{"compound": "indium zinc oxide (amorphous, 2 In per 1 Zn)", "system": "In atom (neighbours O at 2.11, 2.16, 2.17, 2.19, 2.22 and 2.25 Å; nearest metal In at 3.17 Å), defect-free, quenched sample 7", "method": "r²SCAN ΔSCF", "remark": "not checked against measurements; a learned potential made the glass", "In 3d core-level shift (CLS) from the mean In binding energy in the pristine film [eV]": -0.32}